the reaction HCHO* → CH2* + O* on Ir(111) precovered with 7.8 CO per nm² (1.03 nm² cell) was studied in rev-vdW-DF2 (remark: not checked against measurements; the layer rearranges into a higher form than its reference, and a lower one may exist), where its ΔE of reaction with adsorbates at infinite separation equals 0.10 eV.

Within r2SCAN+rVV10//rev-vdW-DF2, the dissociation step *Al(CH3)3 → *Al(CH3)2 + *CH3 on Cl/Ru(0001) with 5.9 Cl atoms per nm² already on the surface (1.02 nm² cell) (remark: the same calculation in rev-vdW-DF2 missed its lab check on clean surfaces' barriers) is found to have an activation energy from the adsorbed reactant of 0.17 eV and a saddle-point energy with respect to the gaseous reactant of -1.31 eV.

An O atom (bonded to 2 Ga and 2 Zn; to 2 Ga and 1 Zn without the defect; 3.80 Å from the defect) at an O vacancy (charge +2; the missing O was bonded to 2 In, 1 Ga and 1 Zn; nearest metals Zn at 2.2 Å, In at 2.3 Å, In at 2.3 Å, Ga at 2.9 Å and Ga at 3.2 Å) in amorphous 1:3:2 indium-gallium-zinc oxide was studied in LAK on r2SCAN geometries (remark: such values missed their lab check; a learned potential made the glass), where its ¹⁷O C_Q equals 1.58 MHz.

NO on RuAl(110) with mixed Al/Ru termination (1.01 nm² cell) was studied in r2SCAN+rVV10//rev-vdW-DF2 (remark: not checked against measurements; the slab's lower magnetic state isn't used), where its mean adsorption energy (per adsorbate, negative for favorable adsorption) at a surface density of 1.0 nm⁻² equals -2.87 eV, its mean adsorption energy (per adsorbate, negative for favorable adsorption) at a surface density of 3.9 nm⁻² equals -3.01 eV, its mean adsorption energy (per adsorbate, negative for favorable adsorption) at a surface density of 5.9 nm⁻² equals -2.98 eV, its mean adsorption energy (per adsorbate, negative for favorable adsorption) at a surface density of 7.9 nm⁻² equals -2.96 eV, its mean adsorption energy (per adsorbate, negative for favorable adsorption) at a surface density of 8.9 nm⁻² equals -2.71 eV and its mean adsorption energy (per adsorbate, negative for favorable adsorption) at a surface density of 11.8 nm⁻² equals -2.20 eV.

an isolated W adatom on Cu(111) covered with 0.25 ML of I was studied in RPBE (remark: not checked against measurements; the adatom is metastable, as it's lower once it enters or rearranges the surface; it may sink or react before it hops; functionals disagree on its spin; the added element's arrangement is assumed), where its adatom migration barrier for hopping in the most favourable direction equals 0.309 eV.

Li on Mg's site next to N on O's site in MgO (Fm-3m) (charge -1, spin 1/2, about C4v symmetry, nucleus: N with 5 Mg at 2.10 to 2.14 Å and 1 Li at 2.23 Å, part of the defect and with the most spin) was studied in DD-PBE0 on HSE06 geometries, where its ¹⁴N Fermi contact hyperfine constant equals 14.9 MHz, its nitrogen-14 anisotropic hyperfine parameter (A∥ − a)/2 equals 36.6 MHz, its ¹⁴N nuclear quadrupole coupling constant equals 7.07 MHz and its spin-up minus spin-down electron count in the atom's Voronoi cell equals 0.815 electrons.

ZrO2 in the monoclinic P21/c phase with cation-site fractions of 6.25% Al and 3.12% Si and a compensating O-site vacancy fraction of 1.56% (stress-free, one quasi-random Zr29Al2SiO63 cell) was studied in LDA (remark: not checked against measurements; the polar phase is strongly distorted; the monoclinic phase is strongly distorted), where its total energy difference with respect to the polar Pca2_1 polymorph equals -14.5 meV per formula unit.

an O vacancy near the interface of orthorhombic HfO2(100) on amorphous SiO2 (5.8 Å into the orthorhombic HfO2 from interface 1, total charge 0, reaction: among the atoms of the O vacancy + H2, a step that breaks Hf-H and forms Hf-H and Hf-H) was studied in HSE06 (remark: one path at one site in one model; a more direct path may be much lower; a doubtful saddle; no saddle lies above both ends; not checked against measurements), where its energy at the top of the minimum-energy path relative to the unreacted neutral site and isolated H2 equals -0.37 eV.

Within rev-vdW-DF2//r2SCAN+rVV10, the reaction Ga(C2H5)3(g) + H* → Ga(C2H5)2* + C2H6(g) (exchange with a surface group; the molecule's C atom bonds to the surface group's H atom, and the rest of the molecule stays on the surface) at a surface In atom on H-passivated InN(0001) (H on three top atoms in four, 1.30 nm² cell) (remark: not checked against measurements) is found to have a precursor-state adsorption energy before reaction (negative = bound) of -1.08 eV, an energy of reaction between isolated reactants and isolated products of -1.73 eV, a reaction energy to the adsorbed product state, referenced to the separated reactants, before desorption of -1.90 eV and a desorption energy of the gaseous product of 0.17 eV.

Within HISS, interstitial hydrogen near the interfaces of a HfO2/SiO2 bilayer dielectric on Si(001) (1.3 Å into the amorphous SiO2 from interface 1, the upper (001) face of Si against SiO2, bonded to 1 Si at charge +1, bonded to 1 Si at charge -1, Fermi level at the VBM of Si, against H2 molecules) (remark: one site in one model; not checked against measurements) is found to have a ΔH_f (q = -1) of 1.52 eV.

Within HSE06, nitrogen substituting for oxygen near the interface of amorphous HfO2 on amorphous InGaZn4O7 (4.0 Å into the amorphous InGaZn4O7 from interface 2, at a site bonded to 1 Ga + 2 Zn) (remark: one site in one model; the glass itself may hold the carrier; not converged with the cell's size; this method missed its lab check) is found to have a thermodynamic transition level ε(0/-1) relative to the valence band maximum of amorphous HfO2 of 2.13 eV and a thermodynamic transition level (0/-1), energy below the conduction band minimum of amorphous HfO2 of 3.43 eV.

Within r2SCAN+rVV10, the reaction AsH2C(CH3)3(g) → AsHC(CH3)3* + H* (dissociative adsorption; AsHC(CH3)3 goes to the In atom and H to the As atom) at two bonded surface atoms (bare In and bare As) on clean InAs(110) surface (1.57 nm² cell) is found to have a TS distance between the As and In atoms that become bonded of 2.66 Å, a TS distance between the H and As atoms that become bonded of 1.74 Å, a R(As-H) in the transition-state geometry, bond broken of 1.91 Å and a lower bound on ν_imag at the transition state of 588 cm⁻¹.

An In atom (bonded to 5 O; 3.84 Å from the defect) at an O vacancy holding two H (charge +2; as one H on metal and a hydroxyl; the missing O was bonded to 2 In and 1 Ga; nearest metals Ga at 1.8 Å, In at 2.0 Å, In at 2.3 Å, In at 3.2 Å and In at 3.5 Å) in amorphous 10:1:1 indium-gallium-zinc oxide was studied in r²SCAN (remark: not checked against measurements; a learned potential made the glass; without the cell's charged background, about 0.2 eV higher per unit of positive charge; with the core hole its sign may differ), where its In 1s binding energy shift in the initial-state approximation, relative to the In mean in the pristine film equals -0.07 eV and its initial-state ΔBE(In 1s) vs. the same atom without the defect equals 0.01 eV.

The reaction O-H* + ScCp3 → O-Sc(C5H5)2* + CpH (first ligand exchange) on SiO2(101) (α-cristobalite, 4.9 single silanols/nm²) (1.63 nm² cell) was studied in r2SCAN+rVV10, where its E_HOMO − E_vac of the slab before the reaction step equals -8.31 eV, its E_LUMO of the slab vs. vacuum (before the step) equals -1.60 eV, its vacuum-aligned highest occupied eigenvalue of the slab in the final state without any gas-phase product equals -5.64 eV and its slab LUMO energy relative to vacuum after the reaction step (any gaseous product removed) equals -2.33 eV.

thermal ALD of Mo5Si3 on Si-terminated Mo5Si3(110) from MoO2Cl2, then SiHCl3, then H2 (doses: 10 Pa for 2 s then 100 Pa for 10 s then 100 Pa for 10 s, with 5 s purges) was studied in a mean-field microkinetic model on RPBE//rev-vdW-DF2 (worse than guessing on published processes) (remark: this model missed its lab check; some by-products' volatility is assumed; saturation is unsure, as dense layers rebuild the surface; no growth of Mo5Si3, with solid SiO2 favoured; that may be false, as this functional puts deposition too far uphill), where its net Mo gain per ALD cycle at a substrate temperature of 100 °C equals 0.00 atoms/nm², its net Si gain per ALD cycle at a substrate temperature of 100 °C equals 0.00 atoms/nm², its net Mo gain per ALD cycle at a substrate temperature of 200 °C equals 0.00 atoms/nm², its net Si gain per ALD cycle at a substrate temperature of 200 °C equals 0.00 atoms/nm², its net Mo gain per ALD cycle at a substrate temperature of 300 °C equals 0.00 atoms/nm² and its net Si gain per ALD cycle at a substrate temperature of 300 °C equals 0.00 atoms/nm².

Within rev-vdW-DF2, the band of the antisymmetric B-H stretch of BH2 bonded to Si (one mode per cell) at the reacting site after the step BH3(g) → BH2* + H* (at the two atoms of one dimer (bare Si and bare Si)) on clean (001) surface of Si0.25Ge0.75, 2×1-reconstructed (2.5 nm² cell) (remark: the product may have lower forms) is found to have a ν̃_harm of 2588 cm⁻¹.

A Ga atom (bonded to 4 O; to 5 O without the defect; 2.21 Å from the defect) at an O vacancy holding one H (charge +1; as H on metal; the missing O was bonded to 3 Ga; nearest metals Ga at 1.9 Å, Ga at 2.2 Å, Ga at 2.2 Å, Ga at 3.2 Å and Ga at 3.4 Å) in amorphous-phase Ga2O3 was studied in HSE06 on r2SCAN geometries (remark: such values missed their lab check; a learned potential made the glass), where its ⁷¹Ga QCC (C_Q) equals -32.2 MHz.

Au_1 on bare monoclinic HfO2(-111) was studied in HSE06+D3(BJ)//r2SCAN+rVV10 (remark: the same calculation in r2SCAN+rVV10 missed its lab check on metal adatoms), where its energy change on adsorbing an isolated atom on the surface (negative if bound) equals -1.176 eV.

Within r2SCAN-D4/SMD//B3LYP-D4 with no outer waters, the aqueous reaction [B(OH)4]⁻ + C6H8O7 → [B(C6H5O7)(OH)]⁻ + 3 H2O (ligand, in any protonation state: citrate) (remark: not checked against measurements, and ωB97M-V/SMD's mean absolute error on binding constants is 9.3 log units) is found to have a decadic logarithm of K_eq at 25 °C of 15.1.

Interstitial Mo in Ga7AlAs8 (F-43m) (an ordered alloy) was studied in r2SCAN with HSE06 band edges (remark: a lower state may be missing; a further charge may be stable), where its highest stable charge q equals 2 e and its minimum stable charge q_min equals 0.00 e.

An O atom (neighbours Ga at 1.84 Å (which has 4 O), Zn at 1.89 Å (5 O), In at 2.00 Å (5 O)) in amorphous 3:2:1 indium-gallium-zinc oxide (defect-free, quenched sample 1, 1 eV broadening, energy scale calibrated to ZnO's measured peak) was studied in LAK with a full core hole on r2SCAN geometries (remark: not checked against measurements; a learned potential made the glass), where its oxygen K-edge photoabsorption cross section at peak 1 of 4 equals 0.93 Mb, its X-ray absorption cross-section σ at the 2nd of 4 O K-edge peaks equals 0.94 Mb, its absolute height of the 3rd of 4 oxygen K-edge absorption peaks equals 0.44 Mb and its O K-edge absorption cross section at the 4th of 4 peaks equals 0.39 Mb.

Within HSE06 on r2SCAN geometries, an O atom (bonded to 2 In and 2 Zn at 2.06 to 2.33 Å) in amorphous 1:1:2 indium-gallium-zinc oxide (defect-free, quenched sample 7) (remark: such values missed their lab check; a learned potential made the glass) is found to have a ¹⁷O C_Q of -2.37 MHz.

Within PBEsol on r2SCAN geometries, V at an W site in a-Ta40W35Si25 (mean over sites) (remark: not checked against measurements; a learned potential made the glass; only 2 sites gave a value) is found to have a formation energy of the substitutional atom, bulk V and W references of -0.46 eV.

Within LDA, perovskite SrTiO3 with 1 Na for Sr and 1 Nb for Ti in 8 formula units (one quasi-random cell, stress-free, space group Cm, pseudocubic axes a ≤ b ≤ c, single domain at 0 K and fixed strain) (remark: the same calculation in r2SCAN+rVV10 missed its lab check; seems to include a switch that may be irreversible; the cell is polar, so this may be a frozen ferroelectric's response; omits the quantum motion that keeps real SrTiO3 non-polar) is found to have an effective dielectric constant along the c axis over a ±1 MV/cm field range of 212, a ΔP_c at 1 MV/cm (E ∥ c, stiffer sense) of 10.24 μC/cm2, a volumetric energy density stored at a c-axis bias of 1 MV/cm of the stiffer polarity of 4.47 J/cm³, a ΔP_c at 1 MV/cm (E ∥ c, softer sense) of 27.12 μC/cm2 and a c-axis energy storage density (ESD) at 1 MV/cm for the softer polarity of 9.10 J/cm³.

Within HSE06, a Mn substitutional on Ga next to a Sn substitutional on Ga (MnGa–SnGa) in GaN (charge 0, spin 5/2, about C1 symmetry, nucleus: Sn with 4 N at 2.00 to 2.05 Å, part of the defect, 3.24 Å from the atom with the most spin) (remark: the isotropic part lacks core polarization) is found to have a ¹¹⁹Sn isotropic hyperfine parameter of -26.0 MHz and an anisotropic ¹¹⁹Sn hyperfine coupling constant b (A∥ = a + 2b) of -1.05 MHz.

Within rev-vdW-DF2, NH2 adsorbed on the (211) surface of rhodium precovered with 1.7 hfac per nm² (1.78 nm² cell, hfac: hexafluoroacetylacetonate) (remark: the layer has a lower arrangement that the search missed; the search may have missed a lower arrangement of the layer) is found to have a net charge of the adsorbed species by Bader analysis of -0.20 e, a work function change upon adsorption, ΔΦ of -0.16 eV and a highest unscaled harmonic adsorbate frequency ω_max of 3441 cm⁻¹.

An O atom (bonded to 3 Ga; to 1 In and 3 Ga without the defect; 2.49 Å from the defect) at an O vacancy (charge +2; the missing O was bonded to 1 In and 2 Ga; nearest metals Ga at 2.0 Å, Ga at 2.3 Å, In at 2.5 Å, Ga at 2.9 Å and Ga at 3.1 Å) in amorphous In-Ga-O with In:Ga = 1:2 was studied in LAK on r2SCAN geometries (remark: such values missed their lab check; a learned potential made the glass), where its ¹⁷O C_Q equals 4.65 MHz.

ZnO (hexagonal, P63mc) with 6.25% Bi occupancy on the Zn site (2.6×10²¹ cm⁻³) (periodic array of neutral dopants, at the undoped r2SCAN lattice, no spin-orbit coupling) was studied in r²SCAN (remark: not checked against measurements), where its Fermi energy measured from the bottom of the conduction band for rigid filling of the undoped host bands with as many electrons equals 1.769 eV and its Fermi-level density of states N(E_F) for the same number of electrons in rigid host bands equals 3.3e+21 per eV per cm³.

Within HSE06, a B substitutional on C next to a B substitutional on Si (BC–BSi) in 3C-SiC (F-43m) (3C polytype, charge +1, spin 1/2, about Cs symmetry, nucleus: Si with 3 C at 1.87 to 1.90 Å and 1 B at 1.93 Å, 1.93 Å from the atom with the most spin) (remark: probably depends on the cell's size; the isotropic part lacks core polarization) is found to have a ²⁹Si isotropic hf coupling (A_xx + A_yy + A_zz)/3 of 17.4 MHz and a ²⁹Si anisotropic HFCC A_aniso (A∥ = A_iso + 2A_aniso) of 0.62 MHz.

Within PBEsol ΔSCF on r2SCAN+rVV10 geometries, an O atom (bonded to Mo, and to Pd of the surface) of intact adsorbed MoO2Cl2 on clean Pd(111) (coverage 0.95 per nm²) (remark: not checked against measurements; at best metastable, as a reacted form is lower) is found to have an O 1s binding energy shift relative to O bonded to Mo in gas-phase MoO2Cl2 (work function of the adsorbate-free surface added) of -3.08 eV.

Within r²SCAN, GaN (P63mc) with Pb on 6.25% of the Ga sites (2.7×10²¹ cm⁻³) (periodic array of neutral dopants, at the undoped r2SCAN lattice, site symmetry 3m) (remark: not checked against measurements) is found to have a mean nearest-neighbour distance of lead of 2.191 Å, a minimum nearest-neighbor bond length d_min of Pb of 2.171 Å, a longest Pb nearest-neighbor bond length of 2.250 Å, a Pb offset from the regular lattice position of 0.08 Å, a total magnetic moment per dopant of 0.61 μ_B and a mean radius R_1 of the replaced atom's first coordination shell in the dopant-free host of 1.948 Å.

Within r²SCAN, rs-Al0.75Sc0.25N with 2.08 cation% Mg and 2.08 cation% Si (stress-free, one quasi-random Al34Sc12SiMgN48 cell) (remark: the same calculation in HSE06 missed its lab check) is found to have a calculated band gap (counting any defect levels) of 2.20 eV.